First-principles data

r2SCAN+rVV10 with HSE06 band edges run on ZrO2(110) (P21/c)/LuNbO4(010) (C2/c) interface finished: valence offset (film less substrate) = 1.06 eV, conduction offset (film less substrate) = 1.06 eV
r2SCAN+rVV10 with HSE06 band edges run on CdS(10-10) (P63mc)/PbTiO3(100) (P4mm) interface finished: valence offset (film less substrate) = 0.297 eV, conduction offset (film less substrate) = -0.369 eV
r2SCAN+rVV10 with HSE06 band edges run on BaNb2O6(010) (C2221)/La2Hf2O7(110) (Fd-3m) interface finished: valence offset (film less substrate) = -0.291 eV, conduction offset (film less substrate) = -1.85 eV
r2SCAN+rVV10 with HSE06 band edges run on SrS(100) (Fm-3m)/PbTe(100) (Fm-3m) interface finished: valence offset (film less substrate) = -0.760 eV, conduction offset (film less substrate) = 2.27 eV